DFT results

Fe3O4 [P41] by r²SCAN+U → largest atomic moment 3.92 μB, magnetisation 0.62 T, lead of parallel spins over the best other order -201 meV per magnetic atom; vs observed: Fe3O4 (Fd-3m): ordered moment 3.82 μB (for Fe, A site, polarized neutron diffraction); Fe3O4 (magnetite, Fd-3m): saturation magnetisation 0.603 T (298 K)
monoclinic HfGeTe2Se [#11] by r²SCAN+rVV10 → theoretical band gap 0.24 eV
cubic Hg3In [#221] by isotropic Eliashberg theory in PBEsol → superconducting temperature by isotropic Eliashberg theory 2.4 K
rhombohedral WMo2Te6 [#160] by HSE06+D3 → net moment 0.00 μB/atom
orthorhombic SmSCl [#59] by r²SCAN+rVV10 → static permittivity 15.2
rhombohedral AuScS2 [#166] by r2SCAN → energy of formation -1.39 eV/atom
LiThCu4 [F-43m], wavelength: 633, thickness: 10 by PBE, for the best-conducting or the mean polarisation → energy of the lowest plasmon for the best-conducting or the mean polarisation 10.23 eV
rhombohedral YThP2 [#166] by r²SCAN, from the optical spectrum → plasma energy of the free electrons 4.66 eV